orthorhombic Tl₂TeO₆ (Pbcn, no. 60) by r2SCAN+rVV10 => energy of formation -1.0 eV/atom
Zn4SnGe4As6Te (F-43m) by r²SCAN => energy of formation -0.2 eV/atom
Ti4Co2Pd3Sn4 (P42/nmc) by r²SCAN => energy of formation -0.5 eV/atom
rhombohedral KYMo₃O₈ (R3̄m, no. 166) by r2SCAN+rVV10 => energy of formation -2.5 eV/atom
hexagonal MoGa₂As₄ (P6̄m2, no. 187) by LDA => energy of formation -0.1 eV/atom
Y2TiFe6Os3B6 (R-3m) by r²SCAN => energy of formation -0.3 eV/atom
trigonal BaCaSn₄ (P3̄m1, no. 164) by r²SCAN => energy of formation -0.6 eV/atom
trigonal InGaSb₄ (P3m1, no. 156) by r2SCAN+rVV10 => energy of formation -0.1 eV/atom
Be2CON2 (Pmn21) by r2SCAN+rVV10 => energy of formation -1.4 eV/atom
rhombohedral LiCo₃Fe₇GeO₁₆ (R3m, no. 160) by r2SCAN+U => energy of formation -1.6 eV/atom
monoclinic LiPt₂Al (P2₁, no. 4) by r²SCAN => energy of formation -0.8 eV/atom
tetragonal ErFeC (P4₂/mmc, no. 131) by r²SCAN => energy of formation -0.3 eV/atom
orthorhombic Mo₂Mn₂Fe₂Si₅ (Ibam, no. 72) by r²SCAN => energy of formation -0.3 eV/atom
tetragonal W₅AuBi (P4mm, no. 99) by r²SCAN => energy of formation 0.0 eV/atom
triclinic In₂WO₃ (P1̄, no. 2) by r²SCAN => energy of formation -1.5 eV/atom
monoclinic YCo(BO₃)₂ (P2/c, no. 13) by r2SCAN+U => energy of formation -2.6 eV/atom
orthorhombic Ba₂Sr₂BeO₅ (Cmcm, no. 63) by r²SCAN => energy of formation -2.8 eV/atom
monoclinic Ru₂VO₄F₂ (Pc, no. 7) by r2SCAN+U => energy of formation -1.9 eV/atom
trigonal NbVS₃ (P312, no. 149) by r2SCAN+rVV10 => energy of formation -1.4 eV/atom
triclinic La₄Co₅Ru (P1̄, no. 2) by r²SCAN => energy of formation -0.1 eV/atom
NaLuZnWO6 (P21) by r2SCANh => energy of formation -2.6 eV/atom
monoclinic ScSb₃S₆ (P2₁/m, no. 11) by r2SCAN+rVV10 => energy of formation -0.8 eV/atom
orthorhombic Mg₄HfN₄ (Pbam, no. 55) by r²SCAN => energy of formation -1.0 eV/atom
tetragonal HgBe₄Se₅ (P4̄m2, no. 115) by r2SCAN+rVV10 => energy of formation -0.8 eV/atom
VO2 (P21/c) by r2SCAN+U => energy of formation -2.4 eV/atom; vs experiment: formation enthalpy -717.6 kJ/mol (alpha, monoclinic, 298 K)
Pd2S (P-43m) by r2SCAN+rVV10 => energy of formation -0.3 eV/atom
tetragonal ZnMn₃Te₄ (P4/nmm, no. 129) by r2SCAN+rVV10 => energy of formation -0.5 eV/atom
YNiRuIrPdZn (Cm) by r²SCAN => energy of formation -0.5 eV/atom
NbPO5 (Ima2) by r²SCAN => energy of formation -2.4 eV/atom
hexagonal FeHgSn₂ (P6̄m2, no. 187) by r²SCAN => energy of formation 0.1 eV/atom
rhombohedral LaBiFe₂O₆ (R3, no. 146) by HSE06 => energy of formation -2.1 eV/atom
BaNi2TiO6 (C2/m) by r2SCAN+U => energy of formation -2.2 eV/atom